Simulation summary

CSi7 (Pm, No. 6) by rSCAN => near-Fermi-level density of states (DOS, window half-width ≈ 0.4 eV) 0.038 states/eV per atom
Ge6Si5C (P3m1, No. 156), neutral Ge-site vacancy (VGe) (site 2 of 6), 36-atom simulation cell by DFT-PBEsol => near-Fermi-level density of states (DOS, window half-width ≈ 0.4 eV) 0.195 states/eV per atom
Al3Mg (Cmmm, No. 65), neutral Al-site vacancy (VAl) (next to 10 Al and 2 Mg), 32-atom simulation cell by DFT-PBE (remark: doubtful) => near-Fermi-level density of states (DOS, window half-width ≈ 0.4 eV) 0.371 states/eV per atom
SnCoTh (P-62m, No. 189), Al-on-Sn substitution (AlSn), substitution level 1/9 by DFT-PBEsol => near-Fermi-level density of states (DOS, window half-width ≈ 0.4 eV) 0.522 states/eV per atom
AuAg (R-3m) by rSCAN => near-Fermi-level density of states (DOS, window half-width ≈ 0.4 eV) 0.269 states/eV per atom
Ni3Cu3Sb2 (P-4m2) by DFT-PBE => near-Fermi-level density of states (DOS, window half-width ≈ 0.4 eV) 0.535 states/eV per atom
Ti4CN3 (P-3m1, No. 164), neutral N-site vacancy (VN) (site 2 of 2), 32-atom simulation cell by DFT-PBEsol => near-Fermi-level density of states (DOS, window half-width ≈ 0.4 eV) 0.308 states/eV per atom
Ga2ZnLi3Na3 (Cm, No. 8) by RPBE => near-Fermi-level density of states (DOS, window half-width ≈ 0.4 eV) 0.413 states/eV per atom
IrPdSi2 (Pmn21), Zn substituting for Pd, 25% Zn by DFT-PBE => near-Fermi-level density of states (DOS, window half-width ≈ 0.4 eV) 0.281 states/eV per atom
Ga3Zr (C2/m, No. 12) by DFT (LDA) => near-Fermi-level density of states (DOS, window half-width ≈ 0.4 eV) 0.249 states/eV per atom
WGeSi (Cm, No. 8) by DFT-r2SCAN => near-Fermi-level density of states (DOS, window half-width ≈ 0.4 eV) 0.151 states/eV per atom
FeTiSr2O6 (P4/mmm, No. 123) by DFT (LDA) => near-Fermi-level density of states (DOS, window half-width ≈ 0.4 eV) 0.176 states/eV per atom, spin polarization near EF -52.24 %, maximum site-projected spin moment 2.650 Bohr magnetons